DFT results

Q: What does DFT-HSE06 give for C on B's site next to a vacancy of B in h-BN (P63/mmc) (at the measured lattice, charge 0, spin 1, about Cs symmetry, nucleus: B with 3 N at 1.40 to 1.46 Å, 1.4 Å from the atom with the most spin) (remark: not fully relaxed)?
A: The ¹¹B quadrupolar coupling constant C_Q is 3.52 MHz, the η is 0.18, the net spin within the atom's Voronoi cell is 0.003 electrons, the s-orbital spin population in the atom's PAW sphere is -0.002 electrons and the local p-channel spin population (PAW-sphere projection) is -0.005 electrons.